Computed values

formula	system	method	remark	result
In-Zn-O in the amorphous phase (In:Zn at. ratio 5:1)	In atom (with a share of the trapped electrons; neighbours O at 2.15, 2.31 and 2.47 Å; nearest metal In at 2.91 Å; 2.2 Å from the defect) at an O vacancy holding one H (charge -1; as H on metal; the missing O was bonded to 4 In; nearest metals In at 2.0 Å, In at 2.2 Å, In at 2.3 Å, In at 2.4 Å and Zn at 3.3 Å)	LAK on r2SCAN geometries	such values missed their lab check, which had only other elements; a learned potential made the glass; it may ionize in a larger cell; metals trap two of the electrons, and in HSE06 such forms are almost never as stable as charge +1	quadrupole coupling C_Q of ¹¹⁵In -363 MHz; field-gradient asymmetry η 0.52
amorphous indium gallium zinc oxide with an atomic ratio of In:Ga:Zn = 10:1:1	In atom (bonded to 5 O; 3.65 Å from the defect) at interstitial H (charge -1; as H on metal; nearest metals In at 1.8 Å, Zn at 2.2 Å, In at 2.8 Å, In at 3.2 Å and In at 3.2 Å)	LAK on r2SCAN geometries	such values missed their lab check, which had only other elements; a learned potential made the glass; usually not the lowest form at this charge; includes a lasting rearrangement of the glass	quadrupole coupling C_Q of ¹¹⁵In 319 MHz
In-Ga-O in the amorphous phase (In:Ga at. ratio 2:1)	In atom (bonded to 5 O; 3.55 Å from the defect) at an O vacancy (charge 0; the missing O was bonded to 2 In and 1 Ga; nearest metals In at 1.9 Å, In at 2.1 Å, Ga at 2.2 Å, In at 3.6 Å and In at 3.6 Å)	HSE06 on r2SCAN geometries	such values missed their lab check, which had only other elements; a learned potential made the glass; it may ionize in a larger cell	quadrupole coupling C_Q of ¹¹⁵In 239 MHz
amorphous indium gallium zinc oxide with an atomic ratio of In:Ga:Zn = 3:1:1	In atom (bonded to 5 O; 3.83 Å from the defect) at interstitial H (charge -1; as H on metal; nearest metals In at 1.9 Å, In at 2.0 Å, Zn at 2.7 Å, Ga at 2.9 Å and In at 3.4 Å)	HSE06 on r2SCAN geometries	such values missed their lab check, which had only other elements; a learned potential made the glass; usually not the lowest form at this charge	quadrupole coupling C_Q of ¹¹⁵In 119 MHz
amorphous indium gallium zinc oxide with an atomic ratio of In:Ga:Zn = 5:1:6	In atom (bonded to 5 O; to 6 O without the defect; 3.36 Å from the defect) at interstitial H (charge -1; as a hydroxyl; nearest metals Ga at 2.4 Å, In at 2.5 Å, Ga at 2.5 Å, Zn at 2.6 Å and Zn at 2.6 Å)	HSE06 on r2SCAN geometries	such values missed their lab check, which had only other elements; a learned potential made the glass; it may ionize in a larger cell; metals trap two of the electrons, and in HSE06 such forms are almost never as stable as charge +1; includes a lasting rearrangement of the glass	quadrupole coupling C_Q of ¹¹⁵In 190 MHz
In-Ga-O in the amorphous phase (In:Ga at. ratio 3:1)	In atom (bonded to 5 O at 2.12 to 2.22 Å) (the lower in coupling of 2 such), no defects, quench #8	DFT (r2SCAN)	such values missed their lab check, which had only other elements; a learned potential made the glass	quadrupole coupling C_Q of ¹¹⁵In -136 MHz; field-gradient asymmetry η 0.44
amorphous indium gallium zinc oxide with an atomic ratio of In:Ga:Zn = 2:3:1	In atom (bonded to 6 O at 2.09 to 2.49 Å), no defects, quench #7	HSE06 on r2SCAN geometries	such values missed their lab check, which had only other elements; a learned potential made the glass	quadrupole coupling C_Q of ¹¹⁵In 254 MHz
In-Zn-O in the amorphous phase (In:Zn at. ratio 2:1)	In atom (bonded to 6 O; 2.87 Å from the defect) at interstitial H (charge -1; as a hydroxyl; nearest metals Zn at 2.3 Å, In at 2.5 Å, In at 2.7 Å, In at 2.8 Å and In at 2.9 Å)	DFT (r2SCAN)	such values missed their lab check, which had only other elements; a learned potential made the glass; it may ionize in a larger cell; metals trap two of the electrons, and in HSE06 such forms are almost never as stable as charge +1	quadrupole coupling C_Q of ¹¹⁵In -153 MHz; field-gradient asymmetry η 0.18
amorphous In-Ga-Zn oxide (In:Ga:Zn = 3:2:1)	In atom (bonded to 6 O; to 5 O without the defect; 2.41 Å from the defect) at an O vacancy (charge +2; the missing O was bonded to 1 In and 2 Ga; nearest metals Ga at 1.7 Å, In at 2.4 Å, Ga at 2.9 Å, Ga at 3.0 Å and In at 3.4 Å)	HSE06 on r2SCAN geometries	such values missed their lab check, which had only other elements; a learned potential made the glass; includes a lasting rearrangement of the glass	quadrupole coupling C_Q of ¹¹⁵In -155 MHz
amorphous In-Zn oxide (In:Zn = 1:1)	In atom (bonded to 6 O; 3.57 Å from the defect) at an O vacancy holding one H (charge -1; as H on metal; the missing O was bonded to 1 In and 2 Zn; nearest metals Zn at 1.7 Å, In at 1.9 Å, Zn at 2.0 Å, Zn at 3.1 Å and Zn at 3.4 Å)	LAK on r2SCAN geometries	such values missed their lab check, which had only other elements; a learned potential made the glass; it may ionize in a larger cell; metals trap two of the electrons, and in HSE06 such forms are almost never as stable as charge +1	quadrupole coupling C_Q of ¹¹⁵In 63 MHz
amorphous form of In2O3	In atom (bonded to 5 O; 3.31 Å from the defect) at interstitial H (charge -1; as H on metal; nearest metals In at 1.9 Å, In at 2.0 Å, In at 2.9 Å, In at 3.3 Å and In at 3.4 Å)	LAK on r2SCAN geometries	such values missed their lab check, which had only other elements; a learned potential made the glass; the structure isn't a minimum in HSE06; usually not the lowest form at this charge	quadrupole coupling C_Q of ¹¹⁵In -164 MHz
amorphous indium gallium zinc oxide with an atomic ratio of In:Ga:Zn = 3:1:2	In atom (bonded to 6 O; to 5 O without the defect; 2.70 Å from the defect) at interstitial H (charge -1; as a hydroxyl; nearest metals Ga at 2.6 Å, In at 2.7 Å, In at 2.7 Å, Zn at 2.8 Å and Zn at 2.8 Å)	HSE06 on r2SCAN geometries	such values missed their lab check, which had only other elements; a learned potential made the glass; metals trap two of the electrons, and in HSE06 such forms are almost never as stable as charge +1; includes a lasting rearrangement of the glass	quadrupole coupling C_Q of ¹¹⁵In -167 MHz
amorphous InGaZnO4 cooled from the melt at 3 K/ps	In atom (bonded to 6 O; 3.77 Å from the defect) at an O vacancy with one H 4.4 Å away (charge +1; as H on metal; the missing O was bonded to 2 Ga and 1 Zn; the metals nearest to the vacant site are Ga at 1.8 Å, Ga at 2.0 Å, Zn at 2.7 Å, Zn at 2.9 Å and Zn at 3.2 Å)	LAK on r2SCAN geometries	such values missed their lab check, which had only other elements; a learned potential made the glass	quadrupole coupling C_Q of ¹¹⁵In -198 MHz
amorphous indium gallium zinc oxide with an atomic ratio of In:Ga:Zn = 2:1:2	In atom (bonded to 6 O at 2.12 to 2.32 Å), no defects, quench #7	HSE06 on r2SCAN geometries	such values missed their lab check, which had only other elements; a learned potential made the glass	quadrupole coupling C_Q of ¹¹⁵In 92 MHz
amorphous In-Ga oxide (In:Ga = 1:2)	In atom (bonded to 5 O; 3.13 Å from the defect) at an O vacancy (charge +2; the missing O was bonded to 3 Ga; nearest metals Ga at 1.8 Å, Ga at 2.1 Å, Ga at 2.8 Å, In at 3.1 Å and Ga at 3.5 Å)	LAK on r2SCAN geometries	such values missed their lab check, which had only other elements; a learned potential made the glass	quadrupole coupling C_Q of ¹¹⁵In 336 MHz